Calculations on layered hexagonal (held flat) GaN with Nd on 25% of the cation sites (stress-free, one quasi-random Ga36Nd12N48 cell) with LDA (remark: not checked against measurements) yield an energy relative to the wurtzite-type (B4) structure of 350.7 meV per formula unit.
Calculations on interstitial H (charge -1; 1.4 Å into the amorphous SiO2 from the Si/SiO2 interface at the channel's upper face; nearest its centre are H at 0.0 Å, Si at 1.5 Å and O at 2.4 Å) in a stack of Si(001)/SiO₂/HfO₂ stack with PBEsol on HSE06 geometries (remark: atoms' shifts narrowly missed their lab check; one small model of the interface) yield a change in initial-state Si 2p binding energy caused by the defect at one atom 1.5 Å from its centre of -0.54 eV, a change in initial-state O 1s binding energy caused by the defect at one atom 2.4 Å from its centre of -0.34 eV, a change in initial-state O 1s binding energy caused by the defect at one atom 2.5 Å from its centre of -0.37 eV, an initial-state ΔBE(Si 2p) due to the defect (single atom, lower ΔBE of 2 site types 3.0 Å from defect center) of -0.43 eV, an initial-state contribution to the defect-induced Si 2p binding-energy shift ΔE_B of an individual atom 3.0 Å from the defect center (algebraically higher of 2 distinct shifts at that distance) of -0.28 eV and a change in initial-state O 1s binding energy caused by the defect at one atom 3.2 Å from its centre of 0.01 eV.
With PBEsol on r2SCAN geometries, we obtain for Ta on Ni's site in Ni3Si (Pm-3m) (rich limits set by the pure elements or spontaneous vacancies, ignoring other compounds) (remark: not checked against measurements) a solution energy of Ta under Ni-rich conditions, relative to bulk Ta of 1.11 eV and a solution energy of Ta under Si-rich conditions, relative to bulk Ta of 0.41 eV.
With r²SCAN, we obtain for bromine interstitial migration in orthorhombic nickel silicide Ni₂Si (Pnma) (Br on a Si site with the Si atom pushed out at rest, highest saddle for 3D diffusion, Br coordinated by 7 Ni and 2 Si, host Si and Ni displaced from lattice sites) (remark: rough, from a coarse k-mesh) a relaxation volume of 29.7 Å3.
With HSE06, we obtain for the silicon–fluorine complex (Si_Hf–F_O) in tetragonal HfSiO₄ (I4₁/amd) (charge 0, spin 1/2, about C1 symmetry, nucleus: O with 2 Si at 1.66 to 1.74 Å and 1 Hf at 2.35 Å, 1.74 Å from the atom with the most spin) a smallest-magnitude principal value of the ¹⁷O hyperfine tensor of -69.9 MHz, an intermediate-magnitude principal value of the ¹⁷O hyperfine tensor of -70.2 MHz, a ¹⁷O HFC principal value A_ii (greatest in magnitude) of -94.7 MHz and a core spin-polarisation contribution to A_iso(¹⁷O) of 5.14 MHz.
With RPBE ΔSCF on r2SCAN+rVV10 geometries, we obtain for a surface Co atom (bonded to 9 Co, and to O and C of the adsorbate; level with the adsorbate-free surface's top heavy atom; one of 2 alike) beside the adsorbed product of the step Mo(CO)6 → Mo(CO)5* + CO* on bare Co(0001) slab (coverage = 1.19/nm2) (remark: its lab check passed, but had no case like this; its calibration, in a metal, may not carry over; the product may have lower forms; about the mean of a spin-split line) a Co 2p3/2 core-level binding energy relative to E_F (calibrated against one experimental peak) of 778.21 eV.
With HSE06, we obtain for a Si vacancy defect near the (111) Si/SiO₂ interface (8.0 Å into Si from interface 1, 4-fold Si-coordinated site) (remark: one site in one model) a total spin magnetisation in charge state -2 of 0.00 Bohr magnetons and a shortest Si-Si distance across the vacancy in charge state -2 of 2.53 Å.
Calculations on a Ta atom (bonded to 4 N at 2.10 to 2.28 Å and 1 O at 2.16 Å; 2.3 Å from the defect's centre; in the electrode's outer plane) at an N vacancy (0.3 Å outside the electrode's outer plane) in a stack of TaN(001)/a-HfO₂/TaN(001) MIM structure with 4.8 added oxygen atoms per nm² with PBEsol ΔSCF on r2SCAN geometries (remark: atoms' shifts narrowly missed their lab check; one small model of the interface; the stack has a lower, rebuilt form; includes a wider rearrangement of the stack; atoms move off their sites) yield a XPS binding-energy shift of Ta 4f from the same atom's defect-free value of -0.59 eV, a Ta 4f ΔBE, initial-state part (with defect minus without, same atom) of -0.60 eV and a final-state component of the Ta 4f CLS vs. the same atom in the defect-free cell of 0.01 eV.
Calculations on the protolytic cleavage of a ligand from IrF₆ by CH₃C(O)OH yielding Ir(CH₃C(O)O)F₅ and HF in the gas phase with transition-state theory with Eckart tunneling on r2SCAN-D4//ωB97X-D3(BJ) (remark: the same calculation in ωB97M-V missed its lab check on rates; strong spin-orbit coupling is left out) yield a log₁₀[k_∞(100 °C)/(cm³ molec⁻¹ s⁻¹)] of -34.9, a log₁₀[k_∞(200 °C)/(cm³ molec⁻¹ s⁻¹)] of -30.2, a log₁₀[k_∞(300 °C)/(cm³ molec⁻¹ s⁻¹)] of -27.1 and a log₁₀[k_∞(400 °C)/(cm³ molec⁻¹ s⁻¹)] of -24.9.
With HSE06-D3(BJ)//r2SCAN+rVV10, we obtain for the etch step *Al + *OH + HCl(g) + H2O(g) → *Al-Cl + H2O(g) + H2O(g) (HCl turning OH into H2O, with H2O as the proton's relay) on OH/H₂O-terminated AlN(0001) (3:1 ratio, all topmost Al sites occupied) (periodic slab with a lateral area of 1.00 nm²) (remark: not checked against measurements; a higher saddle may lie on the way; a lower path may exist; other bonds change too; the polar slab has an unscreened field; the saddle covers only a later part of the step; the surface is metastable, as it has a lower form) an activation energy relative to the start of the reaction path of 0.64 eV and a saddle-point energy relative to the separated-reactant asymptote of -0.87 eV.
With harmonic transition-state theory on optB88-vdW//rev-vdW-DF2, we obtain for Al(CH₃)₂Cl* → Al(CH₃)Cl* + CH₃* on the Al/Cu-terminated η2-CuAl(001) surface, indexed with b < c < a (remark: the same calculation in rev-vdW-DF2 missed its lab check on barriers) a log10 k_f(200 °C) in s⁻¹ of 7.2, a log10 k_f(300 °C) in s⁻¹ of 8.2, a log10 k_f(400 °C) in s⁻¹ of 8.9, a 300 °C reverse rate constant per site at unit coverages, log10(k/s⁻¹) of 5.6 and a log10 of the reactive sticking probability at 300 °C of 0.0.
Calculations on an ordered monolayer of the phosphonic acid C11H25O4P (R-PO(OH)2 → RPO3H* + ½ H2, R = 11-hydroxyundecyl) on adsorbate-free Al(111) surface with rev-vdW-DF2 (remark: not checked against measurements; a thicker slab binds a little more weakly; a small difference, which magnifies errors) yield an incremental reaction energy per added molecule (3.63 → 4.15 nm⁻², negative if exothermic) of -3.5 eV and an incremental reaction energy per added molecule (4.15 → 4.84 nm⁻², negative if exothermic) of -2.7 eV.
Calculations on an ordered monolayer of the carboxylic acid C5H10O2 (R-COOH → RCOO* + ½ H2, R = butyl) on adsorbate-free Re(0001) surface (grafting density 5.08 molecules/nm², 1 per simulation cell) with optB88-vdW on rev-vdW-DF2 geometries (remark: not checked against measurements) yield a reaction energy per molecule relative to the uncoated surface and gas-phase molecules (negative = favorable) of -1.95 eV.
Calculations on an ordered monolayer of the carboxylic acid C9H18O2 (R-COOH → RCOO* + H*, R = octyl, H* on a surface anion) on pristine MgO(100) (grafting density 4.55 molecules/nm², 2 per simulation cell) with optB88-vdW on rev-vdW-DF2 geometries (remark: not checked against measurements) yield a reaction energy per molecule relative to the uncoated surface and gas-phase molecules (negative = favorable) of -2.46 eV.
With r2SCAN on r2SCAN+rVV10 geometries, we obtain for a C atom (in a molecule with no bond to the surface; bonded to 3 H and C) of intact adsorbed BuPO3H2 on hydroxylated α-Al2O3(0001), with 15.3 bridging OH per nm² (coverage 0.73 per nm²) a Q_Bader of C (ground state) of 0.00 e, a Bader atomic charge q(C) in the core-hole final state, hole charge counted of -1.11 e and a ΔN_Bader of the adsorbate (core-hole state minus ground state, overestimates charge transfer) of 0.05.
Calculations on NbCl₅/m-HfO₂(1̄11) (clean surface) (molecular adsorption, coverage 0.76 nm⁻²) with rev-vdW-DF2//r2SCAN+rVV10 (remark: not checked against measurements; at best metastable, as a reacted form is lower in r2SCAN+rVV10) yield a binding energy to the surface (negative if bound) of -2.89 eV.
Calculations on cyclo[C(CO)CHCHCHCH] adsorbed on Ir(100) with optB88-vdW//rev-vdW-DF2 (remark: the same calculation in rev-vdW-DF2 missed its lab check on binding energies) yield a free energy of adsorption with harmonic vibrational contributions at 200 °C and 10 Pa of -2.46 eV, a free energy of adsorption with harmonic vibrational contributions at 300 °C and 10 Pa of -2.16 eV and a free energy of adsorption with harmonic vibrational contributions at 400 °C and 10 Pa of -1.87 eV.
Calculations on magnesium in an interstitial position (Mgᵢ) in orthorhombic iridium silicide IrSi (Pnma) with RPBE on r2SCAN geometries (remark: not checked against measurements; it pushes an atom of Ir off its site) yield a solution energy of Mg relative to bulk Mg of 1.50 eV.
Calculations on an O atom (bonded to 3 In; 3.32 Å from the defect) at interstitial H (charge +1; as a hydroxyl; nearest metals In at 2.6 Å, In at 2.6 Å, In at 2.6 Å, In at 2.8 Å and In at 3.2 Å) in a-In-Ga-O (cation ratio In:Ga = 3:1) with HSE06 on r2SCAN geometries (remark: such values missed their lab check; a learned potential made the glass; includes a lasting rearrangement of the glass) yield a ¹⁷O quadrupole coupling constant (C_Q) of 6.33 MHz.
With rev-vdW-DF2//r2SCAN+rVV10, we obtain for the etch step (*Ge)2GeI2 → the surface without it + GeI2(g) (GeI2 leaving; once the site has reacted with 1 HI) on H/Ge(100)-(2×1) with H-Ge-Ge-H dimers (periodic slab with a lateral area of 1.28 nm²) (remark: not checked against measurements) a ΔE_rxn to the adsorbed (pre-desorption) products of 1.08 eV.
Calculations on an O atom (bonded to 1 In and 3 Zn; 3.55 Å from the defect) at an O vacancy holding one H (charge -1; as H on metal; the missing O was bonded to 4 Zn; nearest metals Zn at 1.8 Å, Zn at 1.8 Å, Zn at 2.0 Å, Zn at 2.1 Å and Zn at 2.9 Å) in a-In-Zn-O (cation ratio In:Zn = 1:2) with r²SCAN (remark: such values missed their lab check; a learned potential made the glass; it may ionize in a larger cell; metals trap two of the electrons, and in HSE06 such forms are almost never as stable as charge +1) yield a ¹⁷O quadrupole coupling constant (C_Q) of -0.97 MHz and a quadrupolar asymmetry of 0.86.
Calculations on the reaction 1/2 Cl2(g) → Cl(surface) on initially bare Si(111), with adatoms and rest atoms (2×2), after adsorbing 15.6 Cl per nm² (1.53 nm² cell) with rev-vdW-DF2//r2SCAN+rVV10 (remark: r2SCAN+rVV10 missed its lab check on metals; a rebuilt layer, which a real surface needn't reach) yield an integral reaction energy at this coverage, averaged from zero coverage of -1.89 eV and a mean differential reaction energy over the coverage step from 11.7 per nm² to this coverage of -0.99 eV.
With PBEsol ΔSCF on r2SCAN+rVV10 geometries, we obtain for an Al atom (in C4H10AlO; bonded to O and C, and to 2 O of the surface) of the adsorbed product of the step O-H* + AlMe2(OiPr) → O-AlMe(OiPr)* + CH4 on wurtzite ZnO(101̄0) hydroxylated to 3.0 terminal and 3.0 bridging OH plus 3.0 adsorbed H₂O per nm² (coverage = 0.75/nm2) (remark: its lab check passed, but had no case like this; its calibration, in a metal, may not carry over; the product may have lower forms) an E_B(Al 2p3/2) (adsorbate-free surface E_vac = 0, calibrated to one experimental line) of 78.03 eV.
With HSE06-D3(BJ)//r2SCAN+rVV10, we obtain for the etch step *SnF2 + HCl(g) → *SnF2-Cl + H (on 1 O) (HCl splitting its H-Cl bond) on rutile SnO₂(110) fluorinated to 4.7 terminal F and 4.7 bridging F per nm² (Sn site with starting neighbours O 2.02, O 2.02, O 2.03, O 2.03, F 2.08, F 2.08 Å, cell area 1.29 nm²) (remark: not checked against measurements; may be too low, as electrons may enter the slab's coarsely sampled conduction band; sensitive to the slab's thickness) an energy barrier from the adsorbed reactants to the transition state of 1.39 eV and an effective activation energy E_a,eff (greatest rise from any state to any later state) of 1.39 eV.
Calculations on SiH₂Cl₂(ads) on Si-terminated t-WSi₂(112) (O precoverage = 12.9 nm⁻²) (simulation cell of 1.24 nm² in the surface plane) with r2SCAN+rVV10//rev-vdW-DF2 (remark: the same calculation in rev-vdW-DF2 missed its lab check on clean surfaces; the surface itself rearranges; may include a further rebuilding of the surface) yield a ΔE_ads (negative for stable adsorption) of -0.54 eV and a change in adsorption energy relative to the clean surface (positive = weaker binding) of -0.15 eV.
With r2SCAN on HSE06 geometries, we obtain for Be on Si's site next to interstitial O in 4H-SiC (P63mc) (4H polytype, charge -1, spin 1/2, on the quasi-cubic site of Si, about Cs symmetry, nucleus: C with 3 Si at 1.85 to 1.87 Å and 1 Be at 1.92 Å, 3.06 Å from the atom with the most spin) (remark: in a test radical the isotropic part was over 25% off the all-electron value) a ¹³C Fermi contact term a of 31.0 MHz and a ¹³C anisotropic hyperfine parameter b (A∥ = a + 2b) of 3.00 MHz.
Calculations on the I-transfer step SiI₂OC(CH₃)(CHC(CH₃)(O))* → SiIOC(CH₃)(CHC(CH₃)(O))* + I* on the Ni/Si-terminated NiSi(010) surface (axes b < a < c) with harmonic transition-state theory on RPBE//rev-vdW-DF2 (remark: the barrier may be too low, as DFT didn't follow the whole path; may include a sideways shift of the top layer, which this method favours) yield a log10 k_f(200 °C) in s⁻¹ of 5.8, a log10 k_f(300 °C) in s⁻¹ of 7.0, a log10 k_f(400 °C) in s⁻¹ of 7.8 and a 300 °C reverse rate constant per site at unit coverages, log10(k/s⁻¹) of 3.9.
With HSE06 on r2SCAN geometries, we obtain for an O atom (bonded to 3 Ga; 2.46 Å from the defect) at interstitial H (charge -1; as a hydroxyl; nearest metals Ga at 2.4 Å, Ga at 2.6 Å, Ga at 2.7 Å, Ga at 2.7 Å and Ga at 2.8 Å) in a-In-Ga-O (cation ratio In:Ga = 1:5) (remark: such values missed their lab check; a learned potential made the glass; metals trap two of the electrons, and in HSE06 such forms are almost never as stable as charge +1) a ¹⁷O quadrupole coupling constant (C_Q) of 5.12 MHz.
With HSE06, we obtain for an As vacancy in the interfacial region of pseudomorphic Al₀.₂₅Ga₀.₇₅As on GaAs(001) (0.7 Å from interface 1 on the GaAs side, site with 4 Ga neighbors) (remark: one site in one model) a total spin magnetisation in charge state +2 of 1 Bohr magnetons, a shortest Ga-Ga distance across the vacancy in charge state +2 of 4.25 Å and a largest Hirshfeld atomic magnetic moment, on Ga, in charge state +2 of 0.21 Bohr magnetons.
Calculations on the reaction Si-O + HBr → Si-Br + H-O of one molecule with one Si-O bond in a-SiOCN (11 at.% H, Si₄₀O₄₀N₁₈C₁₀H₁₄ supercell) (one 1.67 Å bond chosen for a low-energy final state, first coordination shell 3 O + 1 C around the attacked Si and 2 Si around the leaving O, whose bond angle is 153°) with PBE0-D3(BJ) on r2SCAN+rVV10 geometries (remark: the same calculation in r2SCAN+rVV10 missed its lab check on reaction energies; the glass is a bond-switching model) yield a ΔE_rxn (vs. free molecule + empty glass, negative = favourable) of -0.59 eV.
Calculations on an In vacancy in the interfacial region of pseudomorphic In₀.₅Ga₀.₅As on InP(001) (8.1 Å from interface 1 on the In₀.₅Ga₀.₅As side, site with 4 As neighbors) with HISS (remark: one site in one model; the same calculation in HSE06 missed its lab check) yield an effective U for charge state -2 of 0.27 eV.
With LAK on r2SCAN geometries, we obtain for an O atom (bonded to 3 Ga and 1 Zn; 2.73 Å from the defect) at interstitial H (charge -1; as H on metal; nearest metals Ga at 1.6 Å, Zn at 2.0 Å, Ga at 3.1 Å, Zn at 3.1 Å and Zn at 3.2 Å) in a-Ga-Zn-O (cation ratio Ga:Zn = 5:1) (remark: such values missed their lab check; a learned potential made the glass; usually not the lowest form at this charge; includes a lasting rearrangement of the glass) a ¹⁷O quadrupole coupling constant (C_Q) of 1.88 MHz.